First-principles data

r2SCAN run on a-InGaZnO4 (cooling rate 270 K/ps), O atom (bonded to 1 Ga and 3 Zn; 3.25 Å from the defect) at an O vacancy holding one H (charge +1; as H on metal; the missing O was bonded to 2 In and 2 Zn; nearest metals In at 1.9 Å, In at 2.4 Å, Zn at 2.8 Å, Zn at 2.8 Å and Zn at 3.0 Å) (remark: such values missed their lab check; a learned potential made the glass) finished: NQCC C_Q for ¹⁷O = 3.03 MHz, asymmetry parameter of the nuclear quadrupole interaction = 0.66
LAK run on Li4La3Ge4 (Immm), r2SCAN-relaxed structure, a < b < c finished: ballistic-limit conductance per cross-sectional area, current crossing the (111) plane = 0.240 ×10¹⁵ S/m²
transition-state theory on rev-vdW-DF2//r²SCAN+rVV10 run on amorphous Al2O3 surface bearing 7.2 OH groups per nm², reaction [C6H6N]* + WCl5 → Cl* + [C6H6N]WCl4 at a full inhibitor layer of aniline (bound by aniline + OH* → C6H6N* + H2O; 4.5 per nm²), surface cell area 1.11 nm², p = 10 Pa (remark: not checked against measurements; one patch of a glass that a learned potential made; the slab has a lower form; the top may be a constrained point on the way into the layer; with estimated vibrations) finished: Arrhenius activation energy at 400 °C, relative to the adsorbed state = 2.63 eV, log10 of the surface reaction rate constant relative to the adsorbed state, k in s⁻¹, T = 400 °C = -7.9, decadic logarithm of the reverse reaction rate constant, k in s⁻¹, at 400 °C = -7.7, lg of the reactive collision probability at the surface at 400 °C = -22.5
B2GP-PLYP-D3(BJ)//ωB97X-D3(BJ) run on gas-phase dissociation BCl3(PMe3) → BCl3 + PMe3 (remark: not checked against measurements) finished: BDE(0 K) = 1.34 eV
HSE06 run on fluorite-type ScH2, at the r2SCAN equilibrium geometry finished: ρ₀ × λ, isotropic constant electron mean free path = 12.7 ×10⁻¹⁶ Ω m²
r2SCAN run on amorphous In-Ga-Zn-O (In:Ga:Zn = 4:2:3), In atom (with a share of the trapped electrons; neighbours O at 2.11, 2.13, 2.14, 2.22 and 2.39 Å; nearest metal In at 2.99 Å; 2.27 Å from the defect) at an O vacancy (charge 0; the missing O was bonded to 3 In and 1 Zn; nearest metals In at 1.9 Å, In at 2.2 Å, Zn at 2.3 Å, In at 2.3 Å and Zn at 3.2 Å) (remark: a learned potential made the glass; it may ionize in a larger cell) finished: excess s-electron population in the atomic sphere over that of the same atom in the absence of the defect = 0.06
ωB97M-V//r²SCAN+rVV10 run on amorphous HfO2 surface bearing 6.7 OH groups per nm², reaction O-H* + Hf(NMe2)4 → O-Hf(NMe2)3* + HNMe2 (Hf(NMe2)4 = tetrakis(dimethylamido)hafnium) at a full inhibitor layer of 1,2,4-triazole (bound by triazole + OH* → C2H2N3* + H2O; 4.2 per nm²), less one molecule per cell,, 1.19 nm² surface unit cell (remark: not checked against measurements; one patch of a glass that a learned potential made) finished: energy of the adsorbed products relative to the separated reactants = -1.79 eV, reaction energy between isolated reactants and isolated products = -1.51 eV
HSE06 (partly with r²SCAN force constants) + T-matrix and Boltzmann transport run on AlAs, antimony substitutional on arsenic, uncharged defects, concentration 1×10^20 cm^-3 (remark: the same calculation in r2SCAN missed its lab check) finished: lattice thermal conductivity at 300 K with defect scattering from the mass difference only = 60.1 W m⁻¹ K⁻¹, κ_lat at 300 K with the defect modeled as a pure force-constant perturbation = 83.2 W m⁻¹ K⁻¹
RPBE//rev-vdW-DF2 run on CH3CH(CH2)OH* → CH3C(CH2)OH* + H* on Rh(111) (remark: not checked against measurements) finished: ΔE of reaction with adsorbates at infinite separation = -0.05 eV
B3LYP-D4/C-PCM run on third transition state in the aqueous cleavage of the Ge-O bond of Ge(OH)3-OSi(OH)3 (a cluster model of SiGe's oxide) by water, 3 further explicit waters, in pure water, associative path; at this point: H transfer finished: Ge-O bond distance (bond to the leaving group) = 2.022 Å, imaginary frequency magnitude = 627 cm-1
r²SCAN+rVV10 run on a-SiO2 with a low mass density, reaction Si-O + HF → Si-F + H-O of one molecule with one Si-O bond, scission of a representative 1.61 Å bond, with 4 O around the attacked silicon and 2 Si subtending 146° at the leaving oxygen (remark: this method missed its lab check on reaction energies; the glass is a bond-switching model; the attacked bond doesn't fully break) finished: ΔE_rxn (vs. free molecule + empty glass, negative = favourable) = 0.19 eV
r²SCAN-D4//PBE0-D3(BJ) run on gas-phase reaction WF(OH)5 → W(OH)5 + F finished: enthalpy of bond dissociation at 298 K = 465.9 kJ/mol
r²SCAN+rVV10 run on (La_Hf, V_O) defect pair at the 180° domain wall parallel to (100) in the polar orthorhombic Pca2₁ phase of Hf0.5Zr0.5O2, with the tetragonal pattern reversed and the polar layers in register, cations ordered in planes that alternate along c, charge +1, defect at (0, 0, 0) and (0.25, -0.25, -0.25) of the non-polar parent's cell, 3-fold O site, one defect per 51 Å² of wall, wall moving with oxygen crossing the cation plane (remark: not checked against measurements) finished: E_b of the pristine domain wall (same wall area) = 0.112 eV
binary-encounter-Bethe (BEB) theory on Hartree-Fock orbitals with an ωB97M-V threshold run on gaseous NiCp2, name: bis(cyclopentadienyl)nickel (remark: not checked against measurements; its ionization threshold is unsure; Hartree-Fock's electronic state may differ from DFT's) finished: maximum total electron ionization cross section σ_max = 24.1 Å², electron energy at which the ionization cross section peaks = 76 eV
rev-vdW-DF2 run on cyclo[C(CH3)CH2CH2CHCH] adsorbed on Ir(111) (remark: this method missed its lab check) finished: energy of formation from CH4(g) and H2(g) = 4.01 eV
transition-state theory on optB88-vdW//r²SCAN+rVV10 run on model native oxide of Cu: Cu2O(100), bridging OH coverage 5.6 per nm², bis(2,4-dimethylpentadienyl)ruthenium adsorbed, 1.43 nm² surface unit cell (remark: not checked against measurements) finished: Arrhenius activation energy for molecular desorption (250 °C) = 0.90 eV, log10 of the molecular desorption rate constant in s⁻¹ at 150 °C = 7.1, log10 of the molecular desorption rate constant in s⁻¹ at 250 °C = 9.1, log10 of the molecular desorption rate constant in s⁻¹ at 350 °C = 10.5, log10 of the molecular desorption rate constant in s⁻¹ at 450 °C = 11.5